Formula, Symmetry, System, Functional, Remark, Result
a single Ir adatom on Ru(0001) under 3% of biaxial compression, -, -, PBEsol, the same calculation in r2SCAN+rVV10 missed its lab check on metal adatoms, adatom binding energy relative to the free atom (negative = bound) -6.588 eV
wurtzite ZnO with Ti on 2.08% of the cation sites and compensating vacancies on 2.08% of the cation sites, -, "stress-free, one quasi-random Zn46TiO48 cell", r²SCAN+rVV10, -, volumetric mass density 5.639 g cm⁻³; effective frequency of polar phonons polarised perpendicular to c 395 cm-1; effective IR-active phonon frequency for E ∥ c 368 cm-1
WC, #187, "randomly located tungsten vacancy defects (V_W), 11.8 defects per 100 lattice sites, i.e. 24% of the W sublattice", r²SCAN on PBEsol geometries, some light atoms bonded to each other; not fully relaxed, approximate relative contribution of tungsten to the PDOS at EF 77 %; approximate relative contribution of carbon to the PDOS at EF 23 %
P substituting for Co at the coincidence interface of Si-terminated CoSi2(111) with N-terminated WC-type TaN(0001), -, "most stable site, one solute atom per 0.86 nm², matched at 7:12 surface cells, rotated by 10.9°, TaN strained by -2.2% and -2.2%", r2SCAN, "an idealized interface, with no sites tried inside the TaN; a lower structure may exist; the clean interface may be only metastable", d_min(P-Si) at the P solute 2.32 Å; d_min(P-N) at the P solute 2.71 Å; Bader charge of the P solute -1.63 e; V_Vor(P solute) 13.3 Å³